K4Pd3S2 (P-3m1) / DFT-r2SCAN / shear modulus 14 GPa / Young's modulus 36 GPa
HfB4O8 (C2/c) / DFT-r2SCAN / shear modulus 115 GPa / Young's modulus 283 GPa